{"formula": "HfTa2C3", "sg": "C2/m", "xc": "r²SCAN", "heat of formation [eV per atom]": -0.85}
{"formula": "WMoO6", "sg": "P21", "xc": "r2SCAN+U", "shear elastic modulus [GPa]": 47, "Young's modulus E [GPa]": 102}
{"formula": "InTh5Te4", "sg": "P2/m", "xc": "r2SCAN+rVV10", "calculated density [g/cm^3]": 10.37, "decomposition energy ΔE_d (compound minus competing phases) [meV/atom]": 31, "cohesive energy [eV per atom]": 5.46, "D(E_F) [per eV per atom]": 0.62}
{"formula": "TlLuCoTeO7", "sg": "Imma", "xc": "r2SCAN+U", "heat of formation [eV per atom]": -1.79}
{"formula": "Ni2Fe3Te4", "sg": "C2/m", "xc": "r²SCAN", "volume per atom [Å^3/atom]": 19.5}
{"formula": "SbF3", "sg": "Ama2", "xc": "r2SCAN+rVV10", "calculated density [g/cm^3]": 4.79, "decomposition energy ΔE_d (compound minus competing phases) [meV/atom]": -81, "cohesive energy [eV per atom]": 3.84, "measured": "density 4.379 g/cm³ (orthorhombic, 294 K), cohesive energy 3.66 eV per atom (heats of formation)"}
{"formula": "Cs10Si4Te2Se", "sg": "Cm", "xc": "r2SCAN+rVV10", "bulk modulus [GPa]": 12}
{"formula": "Ba2InAs2F", "sg": "P212121", "xc": "r2SCAN+rVV10", "calculated density [g/cm^3]": 5.60, "cohesive energy [eV per atom]": 4.24}
{"formula": "BiAsO3", "sg": "Pnma", "xc": "r2SCAN+rVV10", "theoretical VBM–CBM gap [eV]": 2.86}
{"formula": "Ir2TiAl", "sg": "P4/mmm", "xc": "r²SCAN", "volume per atom [Å^3/atom]": 14.3}
{"formula": "LaTaN2", "sg": "R-3m", "xc": "r²SCAN", "theoretical VBM–CBM gap [eV]": 0.00}
{"formula": "ScCoSi", "sg": "Pnma", "xc": "PBEsol", "heat of formation [eV per atom]": -0.91}
{"formula": "Ba3LaB24", "sg": "Im-3m", "xc": "r²SCAN", "shear elastic modulus [GPa]": 143, "Young's modulus E [GPa]": 330}
{"formula": "Al2GeTe2", "sg": "P-3m1", "case": "Te vacancy (V(Te))", "xc": "the study of a defect (r2SCAN+rVV10, against HSE06's band edges)", "mid-gap defect formation energy in the most favourable chemical-potential limit [eV]": 2.17}
{"formula": "La3Ir3O11", "sg": "Pn-3", "xc": "r²SCAN", "bulk modulus [GPa]": 161}
{"formula": "GeSb2Te5", "sg": "Pnma", "xc": "r2SCAN+rVV10", "volume per atom [Å^3/atom]": 37.2}
{"formula": "BiScO4", "sg": "P2/c", "case": "(101) surface", "xc": "r2SCAN+rVV10", "remark": "about 1.3 eV less on a face of like energy", "ionisation energy I at the semilocal level [eV]": 7.09, "E_vac − E_CBM (semilocal DFT) [eV]": 5.50}
{"formula": "ZnBeO2", "sg": "Ia-3d", "xc": "r²SCAN", "calculated density [g/cm^3]": 4.07, "decomposition energy ΔE_d (compound minus competing phases) [meV/atom]": 138, "cohesive energy [eV per atom]": 4.88}
{"formula": "K15Sc7Ir8O30", "sg": "C2/m", "xc": "the study of doping limits (r2SCAN, against HSE06's band edges)", "E_pin(p-type) − E_VBM [eV]": -1.17, "n-type dopability limit below the conduction-band minimum (CBM) [eV]": 3.24}
{"formula": "Heusler ScPd2In", "xc": "r²SCAN", "magnetization M [μB/atom]": 0.00}
{"formula": "La3AlO6", "sg": "Cmc21", "xc": "r2SCAN+rVV10", "theoretical VBM–CBM gap [eV]": 4.68}
{"formula": "KZnHTe", "sg": "P63mc", "xc": "r²SCAN", "ε_∞ (r2SCAN)": 4.93}
{"formula": "TaW7", "sg": "P4/mmm", "case": "(112) surface", "xc": "r²SCAN", "surface energy per unit area [J/m²]": 3.49}
{"formula": "Sr16Bi8AuSc7O48", "sg": "P-1", "case": "(100) surface", "xc": "r²SCAN", "surface energy per unit area [J/m²]": 1.16}